Calculated properties

## rhombohedral MgHgS2 (R-3m, #166)
r2SCAN results
static relative permittivity: 8.1

## ZrMo2Si6 (C222)
r2SCAN results
ΔE_f: -0.42 eV atom⁻¹

## rhombohedral PbSi4C5 (R3m, #160)
r2SCAN results
remark: doubtful: the gap is so narrow that the bands may be inverted
electron band mass: 0.32 m0

## Cd2Hg2ZnSe5 (R3m)
PET-MAD-S 1.6 (machine-learned potential) results
remark: without LO-TO splitting
top zone-centre optical mode: 220 cm⁻¹

## tetragonal BaCu2Bi2 (P4/nmm, #129)
r2SCAN results
remark: doubtful
density of electronic states g(E) within roughly 0.2 eV on either side of the Fermi level: 0.358 states/eV per atom

## MgCd3Se4 (R3m), on the lattice of MgCd3S4
r2SCAN results
remark: without LO-TO splitting
top zone-centre optical mode: 349 cm⁻¹

## monoclinic NaAlSe2S (Cm, #8)
PBEsol results
remark: doubtful: it relaxed to a cell whose proportions differ from the given one's by over 8%
calculated E_g: 0.12 eV

## orthorhombic SrPd (Cmcm, #63)
AM05 results
density of electronic states g(E) within roughly 0.2 eV on either side of the Fermi level: 0.285 states/eV per atom
average Fermi velocity: 3.504 10⁵ m/s